rev-vdW-DF2 gives the band of the antisymmetric Ru-C stretch of CH bonded to two C and Ru (mixed with the skeletal bend at CH bonded to two C and Ru; one mode per cell) at the reacting site before the step O-Ru(C5H5)* + H2O → O-Ru(OH)* + CpH (earlier: RuCp2 binds at O-H and loses Cp as CpH) on (101) surface of α-cristobalite SiO2 with 4.9 Q³ silanols/nm² (simulation cell of 1.6 nm²) (remark: such values missed their lab check in r2SCAN+rVV10) a harmonic vibrational frequency of 465 cm^-1.